Crystal; Symmetry; Case; Method; Result; lab value
MoW; #65; -; r2SCAN meta-GGA; "density 14.72 g/cc; formation energy with respect to competing phases 7 meV/atom; atomization energy per atom 6.80 eV/atom; electronic density of states at the Fermi level N(EF) 0.46 per eV per atom"; -
trirutile nickel tantalate; -; temperature: 300; HSE06 hybrid DFT; "HSE06-BTE ratio of four-phonon to total scattering for heat-conducting modes at T = 300 K 12.0 %; phonon MFP at 50% of cumulative κL at 300 K from the HSE06 Boltzmann transport equation 21.2 nm"; -
(110)-oriented GeMg2N4Si surface; #31; -; r2SCAN meta-GGA; surface energy per unit area 1.71 J m⁻²; -
C15 Rh2Sr; -; -; r2SCAN+rVV10; "highest magnetic moment on any atom 0.29 Bohr magnetons; magnetization 0.11 T; absolute value of the spin polarization at EF 35 %; E(lowest non-FM order) − E(FM) 9 meV per magnetic atom"; -
CoTe (cobalt(II) telluride); #194; -; r2SCAN+rVV10; E_form -0.06 eV/atom; formation enthalpy -39 kJ/mol (298 K)
(201)-oriented LiO21Sr3Ta3Ti5 surface; #36; -; r2SCAN meta-GGA; surface energy per unit area 1.14 J m⁻²; -
Y3CuO6; P-1; -; r2SCAN+U; "density 5.50 g/cc; formation energy with respect to competing phases 34 meV/atom"; -
Ag2HgGeTeS3; P1; -; r2SCAN+rVV10; net magnetic moment μ 0.00 μB per atom; -
La2PSe; R-3m; -; r2SCAN meta-GGA; "ΔR between polarizations at 633 nm 0 points; imaginary part of the interband dielectric function averaged over 800–2500 nm 3.3; ⟨σ_abs⟩/V over the 700–1350 nm band for a small sphere in H₂O 23.2 μm² per μm³; ⟨σ_abs⟩/V over the 400–700 nm band for a small sphere in H₂O 8.3 μm² per μm³"; -
Ge4Mo3Y2; #62; -; r2SCAN meta-GGA; E_form -0.57 eV/atom; -
Co3Fe2Mn; #123; -; revTPSS; "highest magnetic moment on any atom 3.04 Bohr magnetons; magnetization 2.39 T; absolute value of the spin polarization at EF 37 %; E(lowest non-FM order) − E(FM) 151 meV per magnetic atom"; -
C2GaZr4; #63; -; r2SCAN, from the optical spectrum; Drude plasma frequency 3.38 eV; -